First-principles data

[MACE-MPA-0 (machine-learned potential)] La2MnGa6 (Fm-3m): shear modulus (Hill average) = 41.51 GPa, Young's modulus (Hill average) = 101.2 GPa, elastic constant C11 = 140.4 GPa, elastic constant C12 = 20.03 GPa, elastic constant C44 = 32.24 GPa
[PBE+D3(BJ)] InSe (R3m), isolated sheet, 3 ML: cleavage energy = 0.3 J/m2